DFT results

According to VASP (PBEsol with hybrid band edges), lithium-doped CuI with a dopant concentration of 10^15.1 cm⁻³, grown at 200 °C and anion share 0.86 has a log10 hole carrier concentration (cm-3) of 18.80, an acceptor ionization energy of 0.150 eV, a log10 of the number of compensating elementary charges per cm³ of 16.28, a log10 of the solid solubility limit in atoms/cm³ of 21.17 and a chemical-potential supersaturation of -0.570 eV. According to PBEsol, InOF [Fddd] has a net magnetic moment μ of 0.00 μB/atom. According to r²SCAN+D3, La2Br3Cl3 [P-6] has a formation energy per atom of -2.58 eV atom⁻¹. According to r2SCAN, InPtBa [P4/nmm, #129] has a net magnetic moment μ of 0.00 μB/atom.